Formula & Symmetry & Theory & Bulk modulus [GPa] \\
\hline
LaMg$_{2}$Ag$_{4}$ & I4/mmm & PET-OMAD-S (machine-learned potential) & 64 \\
AlCl6Cs2K & Fm-3m & PET-OMAD-S (machine-learned potential) & 20 \\
CsNaCdSe$_{2}$ & I-4m2 & DFT (PBEsol) & 22 \\
BaMgCu$_{2}$P$_{2}$ & P-3m1 & HSE12s & 74 \\
Nb$_{2}$FeMn & Fm-3m & MACE-MPA-0 (machine-learned potential) & 186 \\
La$_{2}$AuCu & Fm-3m & HSE06 hybrid DFT & 60 \\
BaAs$_{2}$Sb & C2/m & DFT (PBEsol) & 35 \\
NbVPd$_{8}$ & Cmmm & DFT (PBEsol) & 206 \\